First-principles data

At the PET-OMat-S (machine-learned potential) level, B2NP (space group P3m1) (+2% uniaxial strain along [0001]) shows a lowest optical phonon at the zone centre (negative if imaginary) of 258.4 cm⁻¹. At the HSE06@PBE level, NaLiTaNbO6 (space group R3) shows a computed band gap of 6.16 eV. According to GFN1-xTB (tight binding), Ga6P5As (space group P-4m2) has a volume of 22.7 Å³ per atom. At the HSE06@PBE level, WMo3Se12 (space group Pm) (remark: doubtful: the step to a band edge, which was taken from another method's bands, may not hold here) shows a computed band gap of 0.83 eV. According to DFT-PBEsol, BaGd (space group Pm-3m) has a net moment of 3.86 μB per atom. At the DFT (LDA) level, LiNbO3-type ZnGeO3 (space group R3c) (+2% biaxial strain in the (10-10) plane) shows a volume of 9.5 Å³ per atom. According to PW91, La3BiAl2O9 (space group P4/mmm) (remark: doubtful: it includes the strain energy of another functional's geometry) has an energy of formation of -2.63 eV per atom. At the DFT-PBE level, RuSi2 (space group Fm-3m) shows a density of 5.670 g/cm³, a mean distance to the nearest neighbour of 2.464 Å, a lattice constant a of 5.690 Å and a mean distance from the Ru site to its 8 nearest neighbours of 2.464 Å. At the PW91 level, FeCo2 (space group C2/m) (+1.5% biaxial strain in the (001) plane) shows a net moment of 1.94 μB per atom. According to DFT-PBEsol, Mn3NiN (space group Pm-3m) has a spin polarisation near the Fermi level of 2.98 % and a largest spin moment on one atom of 1.849 μB. At the DFT-PBEsol level, Cs2NaYF6 (space group Fm-3m) (remark: doubtful) shows a hole mass (harmonic mean over directions) of 5.933 m_e. At the DFT (LDA) level, Cr2AlBi (space group P21) (+3% biaxial strain in the (001) plane) shows a longest distance from Bi to its first shell of neighbours of 3.289 Å and a strain normal to the (001) plane of -3.221 %.